{"compound": "Cu8 Mg3 Sr1", "space_group": "P3m1, #156", "system": "substitutional Mn on the Mg site (next to 12 Cu and 4 Mg), 1 in 9", "method": "r²SCAN", "mean density of states in a window of roughly ±0.4 eV centred on E_F [states/eV per atom]": 0.353, "spin polarization near E_F [%]": -9.63, "net magnetic moment of the simulation cell (spin only) [Bohr magnetons]": 4.45, "largest single-site spin moment (m_max) [Bohr magnetons]": 4.320}